DFT results

With MEAM (force field), we obtain for Pt7Ni2 [P-31m, No. 162] ((11-20) plane strained biaxially by +2.4%) an E_strain of 14.89 meV atom⁻¹ and an average in-plane normal stress (+ tensile, − compressive) of 6.747 GPa. With r2SCAN+D4, we obtain for NaLiCdO2 [P3m1, No. 156] ((11-20) plane strained biaxially by +3%) an E_strain of 8.491 meV atom⁻¹ and an average in-plane normal stress (+ tensile, − compressive) of 3.580 GPa. With optB88-vdW, we obtain for scheelite-type barium tungstate [I41/a, No. 88] (-3% biaxial strain parallel to (001), zero out-of-plane strain) an E_strain of 18.25 meV atom⁻¹ and an average in-plane normal stress (+ tensile, − compressive) of -6.275 GPa. With r²SCAN, we obtain for chalcopyrite copper aluminum sulfide ((110) plane strained biaxially by -1.5%) an E_strain of 4.254 meV atom⁻¹ and an average in-plane normal stress (+ tensile, − compressive) of -2.487 GPa. Calculations on AlInGa2S4Se2 [P1] (+1.6% uniaxial strain along [010]) with MACE-MPA-0 (machine-learned potential) yield an E_strain of 0.783 meV atom⁻¹ and a uniaxial stress (tension positive) of 0.626 GPa. Calculations on Mg2SeTe [P3m1, No. 156] ([0001], [1-100] shear strain component = +2.25%) with r²SCAN yield an E_strain of 0.628 meV atom⁻¹ and a shearing stress (τ) of 0.298 GPa. Calculations on zircon-type LuVO4 [I41/amd] (-1.2% uniaxial strain along [001]) with PET-MAD-S 1.6 (machine-learned potential) yield an E_strain of 1.510 meV atom⁻¹ and a uniaxial stress (tension positive) of -3.190 GPa. With PBEsol, we obtain for Pb2CdSn2S5 [R-3m, No. 166] ((0001) plane strained biaxially by +1.5%) an E_strain of 2.908 meV atom⁻¹ and an average in-plane normal stress (+ tensile, − compressive) of 1.300 GPa. Calculations on LaFBr2 [P63/mmc, No. 194] (uniaxial strain ∥ [11-20]: +1.5%) with r2SCAN+D3(BJ) yield an E_strain of 1.347 meV atom⁻¹ and a uniaxial stress (tension positive) of 1.065 GPa. With PBEsol, we obtain for LaLuV2O8 [I-4m2, No. 119] ((001) plane strained biaxially by +1%) an E_strain of 1.858 meV atom⁻¹ and an average in-plane normal stress (+ tensile, − compressive) of 2.109 GPa. Calculations on TiSnO4 [I-4m2] (+4.5% biaxial strain in the (001) plane, other dimensions held) with mBEEF yield an E_strain of 54.35 meV atom⁻¹ and an average in-plane normal stress (+ tensile, − compressive) of 14.50 GPa. With BLYP+D3(BJ), we obtain for c-boron nitride ((111) plane strained biaxially by +0.5%) an E_strain of 0.994 meV atom⁻¹ and an average in-plane normal stress (+ tensile, − compressive) of 5.211 GPa. Calculations on BAlAs2 [Pmm2, No. 25] ((001) plane strained biaxially by -1.5%) with SCAN+rVV10 yield an E_strain of 4.863 meV atom⁻¹ and an average in-plane normal stress (+ tensile, − compressive) of -2.962 GPa. With r²SCAN, we obtain for AgPbSeF [P4/nmm, No. 129] (-1.5% biaxial strain parallel to (001), zero out-of-plane strain) an E_strain of 4.528 meV atom⁻¹ and an average in-plane normal stress (+ tensile, − compressive) of -2.479 GPa. With LDA, we obtain for ZrSn2S5Se [P3m1, No. 156] ((0001) plane strained biaxially by +0.8%) an E_strain of 1.361 meV atom⁻¹ and an average in-plane normal stress (+ tensile, − compressive) of 1.235 GPa. With LDA, we obtain for Ge2Si [I41/amd, No. 141] ((110) plane strained biaxially by -1%) an E_strain of 2.078 meV atom⁻¹ and an average in-plane normal stress (+ tensile, − compressive) of -1.538 GPa. Calculations on cubic titanium(IV) sulfide ((110) plane strained biaxially by -0.75%) with HSE06 yield an E_strain of 1.260 meV atom⁻¹ and an average in-plane normal stress (+ tensile, − compressive) of -1.045 GPa. Calculations on Ba3CaSe4 [P4/mmm, No. 123] (uniaxial strain ∥ [110]: -4.5%) with r2SCAN+D3(BJ)-ATM yield an E_strain of 24.34 meV atom⁻¹ and a uniaxial stress (tension positive) of -5.564 GPa. With PET-OMat-S (machine-learned potential), we obtain for YAgSn2S4 [P2/m] (+2% uniaxial strain along [001], other dimensions held) an E_strain of 3.135 meV atom⁻¹ and a uniaxial stress (tension positive) of 2.132 GPa. With r²SCAN, we obtain for ZrPd2O6 [P-31m] (+0.5% uniaxial strain along [1-100]) an E_strain of 0.193 meV atom⁻¹ and a uniaxial stress (tension positive) of 1.097 GPa. With r²SCAN, we obtain for Ga4BAs5 [R3m, No. 160] (uniaxial strain ∥ [11-20]: +0.5%) an E_strain of 0.204 meV atom⁻¹ and a uniaxial stress (tension positive) of 0.622 GPa. With TM, we obtain for YVO4 (yttrium orthovanadate) [I41/amd, No. 141] ((001) plane strained biaxially by -3%) an E_strain of 21.69 meV atom⁻¹ and an average in-plane normal stress (+ tensile, − compressive) of -8.700 GPa. Calculations on rhombohedral BTO [R3m, No. 160] (uniaxially strained by +1.5% along [11-20], zero transverse strain) with LDA yield an E_strain of 2.523 meV atom⁻¹ and a uniaxial stress (tension positive) of 4.232 GPa. With r²SCAN, we obtain for Cd5S4Se [Cm, No. 8] (uniaxial strain ∥ [010]: +1.5%) an E_strain of 0.858 meV atom⁻¹ and a uniaxial stress (tension positive) of 0.702 GPa.